DFT results

Compound; Method; Remark; Result
AlAs(110)/AlInP2(112) [zincblende (110)] stack, coincidence cell 4; r²SCAN+rVV10 with dielectric-dependent hybrid r²SCAN band edges; this method missed its lab check; "VBO (AlAs relative to AlInP2) 0.05 eV; CBO (AlAs relative to AlInP2) -0.08 eV"
c-BN(110)/SrBi2O4(100) stack; r²SCAN+rVV10 with HSE06 band edges; -; "VBO (BN relative to SrBi2O4) -0.20 eV; CBO (BN relative to SrBi2O4) 2.06 eV"
FeGa3(101)/InGaSb2(112) [zincblende (110)] stack; r²SCAN+rVV10 with HSE06 band edges; -; "VBO (FeGa3 relative to InGaSb2) -0.32 eV; CBO (FeGa3 relative to InGaSb2) 0.49 eV"
AlInAs2(112) [zincblende (110)]/Na2S5(110) stack; r²SCAN+rVV10 with HSE06 band edges; -; "VBO (AlInAs2 relative to Na2S5) 1.16 eV; CBO (AlInAs2 relative to Na2S5) -0.22 eV"
I-42d CuInTe2(110) on I-42d CdSnAs2(110); r²SCAN+rVV10 with dielectric-dependent hybrid r²SCAN band edges; not checked against measurements; "VBO (CuInTe2 relative to CdSnAs2) 0.19 eV; CBO (CuInTe2 relative to CdSnAs2) 0.78 eV"
AlN(0001)A/GaS(0001) stack; r²SCAN+rVV10 with HSE06 band edges; -; "VBO (AlN relative to GaS) -2.48 eV; CBO (AlN relative to GaS) 0.89 eV"
C2/m In2Ge2O7(010) on P-3c1 Mg4Ta2O9(0001); r²SCAN+rVV10 with HSE06 band edges; -; "VBO (In2Ge2O7 relative to Mg4Ta2O9) -0.15 eV; CBO (In2Ge2O7 relative to Mg4Ta2O9) -2.16 eV"
F-43m AlSb(110) on R3c Ag3AsS3(11-20); r²SCAN+rVV10 with HSE06 band edges; -; "VBO (AlSb relative to Ag3AsS3) 0.73 eV; CBO (AlSb relative to Ag3AsS3) 0.51 eV"
Pnma GdGaO3(100) on P63/mmc LiO(11-20); r²SCAN+rVV10 with HSE06 band edges; 4f levels left out; "VBO (GdGaO3 relative to LiO) -0.76 eV; CBO (GdGaO3 relative to LiO) 0.70 eV"
NiTiO3(10-11)/Zr3GeO8(001) stack; r²SCAN+rVV10 with HSE06 band edges; -; "VBO (NiTiO3 relative to Zr3GeO8) 1.01 eV; CBO (NiTiO3 relative to Zr3GeO8) -0.54 eV"
CdSnP2(110)/InGaAs2(112) [zincblende (110)] stack, coincidence cell 2; r²SCAN+rVV10 with HSE06 band edges; not checked against measurements; "VBO (CdSnP2 relative to InGaAs2) -0.45 eV; CBO (CdSnP2 relative to InGaAs2) 0.19 eV"
AgAlTe2(110)/InGaSb2(112) [zincblende (110)] stack, coincidence cell 2; hybrid DFT (HSE06); not checked against measurements; "VBO (AgAlTe2 relative to InGaSb2) -0.86 eV; CBO (AgAlTe2 relative to InGaSb2) 0.98 eV"
F-43m CdS(110) on P-4m2 InGaP2(100) [zincblende (110)]; r²SCAN+rVV10 with dielectric-dependent hybrid r²SCAN band edges; not checked against measurements; "VBO (CdS relative to InGaP2) -1.27 eV; CBO (CdS relative to InGaP2) -0.56 eV"
CsH(111)/InSbS3(001) stack; r²SCAN+rVV10 with HSE06 band edges; -; "VBO (CsH relative to InSbS3) 2.11 eV; CBO (CsH relative to InSbS3) 3.18 eV"
PbS(110)/AlWO4(20-1) stack; r²SCAN+rVV10 with HSE06 band edges; -; VBO (PbS relative to AlWO4) 1.89 eV
Pnma LaRhO3(100) on F-43m AlP(110); r²SCAN+rVV10 with HSE06 band edges; -; "VBO (LaRhO3 relative to AlP) 0.05 eV; CBO (LaRhO3 relative to AlP) -0.07 eV"
F-43m CuBr(110) on I-42d ZnSiAs2(110); r²SCAN+rVV10; this method missed its lab check; "VBO (CuBr relative to ZnSiAs2) 0.25 eV; CBO (CuBr relative to ZnSiAs2) -0.21 eV"
AgAlO2(10-10)/RbDyS2(10-14) stack; r²SCAN+rVV10 with HSE06 band edges; 4f levels left out; "VBO (AgAlO2 relative to RbDyS2) -0.65 eV; CBO (AgAlO2 relative to RbDyS2) -0.91 eV"
F-43m InSb(110) on P-4m2 HgCdTe2(100) [zincblende (110)], fit 2; r²SCAN+rVV10 with HSE06 band edges; not checked against measurements; "VBO (InSb relative to HgCdTe2) 0.45 eV; CBO (InSb relative to HgCdTe2) 0.10 eV"
B6As(10-11)/SrO(100) stack; r²SCAN+rVV10 with HSE06 band edges; -; "VBO (B6As relative to SrO) -0.70 eV; CBO (B6As relative to SrO) -2.09 eV"
SiC(110) [F-43m]/GaP(110) stack; r²SCAN+rVV10 with HSE06 band edges; -; "VBO (SiC relative to GaP) -0.91 eV; CBO (SiC relative to GaP) -0.90 eV"
cubic ZnS(110)/AgAlS2(110) stack; hybrid DFT (HSE06); this method missed its lab check; "VBO (ZnS relative to AgAlS2) -0.53 eV; CBO (ZnS relative to AgAlS2) -0.31 eV"
rhombohedral Al2O3(0001)/NaBr(110) stack; r²SCAN+rVV10 with HSE06 band edges; -; "VBO (Al2O3 relative to NaBr) -1.00 eV; CBO (Al2O3 relative to NaBr) 1.86 eV"
F-43m CdS(100) on P43212 ZnP2(001); r²SCAN+rVV10 with HSE06 band edges; -; "VBO (CdS relative to ZnP2) -0.62 eV; CBO (CdS relative to ZnP2) -0.63 eV"